First-principles data

Calculations on an In atom (bonded to 5 O; to 4 O without the defect; 3.47 Å from the defect) at an O vacancy (charge 0; the missing O was bonded to 3 Ga; nearest metals Ga at 1.7 Å, Ga at 1.9 Å, Ga at 2.4 Å, Ga at 2.8 Å and Zn at 3.3 Å) in amorphous InGaZnO₄ cooled from the melt at 3 K/ps with DFT-r2SCAN (remark: not checked against measurements; a learned potential made the glass; with the core hole its sign may differ) yield an initial-state indium 1s core-electron binding energy minus its mean value in the film without defects of 0.21 eV and an initial-state In 1s core-level binding energy shift relative to the same atom in the defect-free structure of -0.46 eV.

Calculations on an ordered monolayer of C6H6O (R-OH → RO* + H*, R = phenyl, H* on a surface anion) on bare (0001)-oriented α-Al₂O₃ substrate (areal density 2.56 nm⁻², 1-molecule supercell) with rev-vdW-DF2 (remark: this kind of calculation missed its lab check) yield a molecular layer thickness, taken as the vertical distance from the uncoated surface's top atom to the layer's top atom, H not counted of 3.9 Å.